bare monoclinic HfO2(-111), N atom (in C9H17N2Zr; bonded to 2 C and Zr, and to Hf of the surface; one of 2 alike) of the adsorbed product of the step ZrCp(NMe2)3 → Zr(C5H5)(NMe2)2* + NMe2*, coverage 0.76 per nm² by r2SCAN+rVV10 (remark: the product may have lower forms) -> nitrogen–carbon bond length 1.47 Å, nitrogen–zirconium bond length 2.19 Å, nitrogen–hafnium bond distance to the surface 2.47 Å, Δz above the uppermost heavy atom of the adsorbate-free surface 1.6 Å
amorphous 1:4:1 indium-gallium-zinc oxide, O atom (bonded to 1 In, 2 Ga and 1 Zn; 3.12 Å from the defect) at interstitial H (charge -1; as H on metal; nearest metals In at 1.8 Å, Ga at 2.2 Å, Ga at 2.5 Å, Ga at 2.7 Å and In at 2.8 Å) by r²SCAN (remark: not checked against measurements; a learned potential made the glass; usually not the lowest form at this charge; includes a lasting rearrangement of the glass; without the cell's charged background, about 0.2 eV higher per unit of positive charge; with the core hole its sign may differ) -> initial-state O 1s core-level shift (CLS) from the mean O binding energy in the defect-free film 0.49 eV, O 1s binding energy shift without final-state effects, relative to the same atom in the absence of the defect 0.15 eV
Ta4N5 [I4/m], dissolved Ca, rich limits set by the pure elements or spontaneous vacancies, ignoring other compounds by r²SCAN (remark: not checked against measurements) -> Ta-rich equilibrium activation enthalpy of interstitial diffusion, with its most stable site as the zero of energy 5.04 eV, N-rich equilibrium activation enthalpy of interstitial diffusion, with its most stable site as the zero of energy 6.89 eV
Y-for-Hf substitution in amorphous HfO2 and amorphous SiO2 sandwiched between TiN(001) electrodes with 1.7 extra O per nm², 2.6 Å from the electrode's outermost atomic layer at interface 1 with the amorphous HfO2, bonded to 1 N plus 6 O, 8.6×10¹³ cm⁻² by HSE06 (remark: one site in one model) -> number of electrons the electrode gains from the defect, from Bader analysis -0.52, Q_Bader(Y) 2.20 e